Simulation summary

We ran r2SCAN on NaBi (P4/mmm) and found that its K_0 is 32 GPa.